DFT results

| Compound | Space group | Theory | Result |
|---|---|---|---|
| CaPtAs | I41md | r2SCAN | averaged Ca self-IFC 55 N/m; averaged Pt self-IFC 127 N/m; averaged As self-IFC 151 N/m |
| La3Pd4Ge4 | Immm, No. 71 | r2SCAN | averaged La self-IFC 74 N/m; averaged Pd self-IFC 89 N/m; averaged Ge self-IFC 117 N/m |